1. Bi4SSe5 (Cm): HSE06+D3 cell volume per atom 28.7 Å3/atom
2. orthorhombic BrPoSc (Pmmn): PET-MAD-S 1.6+D3(BJ) (machine-learned potential) GH 11.19 GPa, Hill-averaged Young's modulus 28.91 GPa, Voigt-Reuss-Hill Poisson ratio ν_VRH 0.292
3. orthorhombic LaLi2O4Sb (Imma): DFT-HSE06 (remark: doubtful: the cell and its end members may not have kept one structure) E_mix (ref. LiLaO2 and LiSbO2, both P4/nmm) 23.16 meV atom⁻¹
4. monoclinic As3Ga2In4Sb3 (Pm), neutral V_As (site 3 of 3), 24-atom simulation cell, with respect to the elemental phases: DFT-PBEsol defect formation energy 2.19 eV
5. orthorhombic Ca2MgO3(001) surface (Immm), film 9.8 angstroms in thickness: HSE03 (remark: doubtful: it includes the strain energy of another functional's geometry) surface energy γ 1.49 J/m²
6. B2C2Sr, film, in (100) orientation,, approximately 8 Å in thickness, {110}-oriented in the parent tetragonal frame, phosphorus in place of the outermost boron: DFT-PBEsol work function 4.72 eV
7. LaY5As6 (C2/m), neutral Y vacancy (site 2 of 3), 36-atom cell, from the pure elements: DFT-PBEsol defect formation energy 6.58 eV
8. B11 AuTi (P4/nmm), Mg_Au, 1 of 16 replaced: DFT-r2SCAN lattice parameter along the a axis 3.311 Å, c-axis length 6.155 Å, average distance from the dopant site to its 14 nearest neighbors 2.993 Å, relative variation of the volume per atom 0.246 %
9. HfVCo2Si2 (Pmn21): SevenNet-0 (machine-learned potential) cell volume per atom 13.3 Å3/atom
10. triclinic Sb6Se2Te7 (P1), Sn_Sb (site 6 of 6), 1 of 12 replaced: rVV10 lattice parameter along the a axis 4.304 Å, lattice constant b 10.47 Å, c-axis length 11.46 Å, average distance from the dopant site to its 6 nearest neighbors 3.149 Å, relative variation of the volume per atom -0.224 %
11. monoclinic Al2Ni3Pt4 (C2/m), Au_Pt (next to 4 Al, 4 Ni and 4 Pt), 1 of 16 replaced: vdW-DF (remark: doubtful: it includes the strain energy of another functional's geometry) substitution energy 0.86 eV
12. monoclinic F4O2Rb2Te(110) surface (C2/m), film 10.4 angstroms in thickness: DFT-PBEsol calculated smallest direct gap 3.151 eV
13. sigma-Ni2O7P2 (P21/c): DFT-HSE06 (remark: not the ground state) total magnetic moment per atom 0.36 Bohr magnetons per atom
14. SrSnO3 (Imma), C substituting for O (3-fold site), 1 in 18: MACE-MPA-0 (machine-learned potential) substitution energy 7.81 eV
15. tetragonal Nb3Si2 (P4/mbm), Ag_Si, 1 of 12 replaced: DFT-PBEsol DOS within ~0.4 eV of EF 0.538 states/eV per atom
16. tetragonal Hf3Pd2Ti(110) surface (P4mm), film 9.1 angstroms in thickness: DFT-r2SCAN mean NN distance 2.717 Å, separation of the film's two opposite outermost atomic planes 6.745 Å, shortest interatomic distance 2.561 Å